First-principles data

At the BEEF-vdW level, tetragonal Co4 Mn1 (space group I4/m, #87) (remark: doubtful: it includes the strain energy of another functional's geometry) shows a formation energy of 0.07 eV per atom.
According to r2SCAN meta-GGA, rhombohedral Ba2 Ni1 Rh1 (space group R3m, #160) has a formation energy of -0.18 eV per atom.
At the r2SCAN+rVV10 level, orthorhombic Si1 W1 Zr1 (space group Pnma, #62) (remark: doubtful: it includes the strain energy of another functional's geometry) shows a formation energy of -0.69 eV per atom.
At the DFT-LDA level, monoclinic ordered Sn2HgSe0.5STe1.5 (space group Pm, #6) (remark: doubtful: it includes the strain energy of another functional's geometry) shows a formation energy of -0.26 eV per atom.
At the DFT-LDA level, Sc2Ti2Sn2O (space group I4/mmm) (remark: doubtful: it includes the strain energy of another functional's geometry) shows a formation energy of -1.34 eV per atom.
According to r2SCAN+rVV10, Hf2Zn2Ga (space group Cmmm) (remark: doubtful: it includes the strain energy of another functional's geometry) has a formation energy of -0.35 eV per atom.
According to r2SCAN meta-GGA, Cs5CuBi2 (space group R-3m) has a formation energy of -0.43 eV per atom.
At the DFT (PBEsol) level, monoclinic Cu2 In1 Pd8 (space group C2/m, #12) shows a formation energy of -0.20 eV per atom.
At the r2SCAN meta-GGA level, hexagonal Ge1 Ru1 Ta1 (space group P-6m2, #187) shows a formation energy of -0.36 eV per atom.
At the WC level, cubic Ni1 Pd1 Sn1 Ti1 (space group F-43m, #216) (remark: doubtful: it includes the strain energy of another functional's geometry) shows a formation energy of -0.50 eV per atom.
According to DFT (PBEsol), hexagonal Cr3 Mo3 P4 Zr1 (space group P-6m2, #187) has a formation energy of -0.60 eV per atom.
According to DFT (PBEsol), cubic Hf6 N1 Zr2 (space group Fm-3m, #225) has a formation energy of -0.40 eV per atom.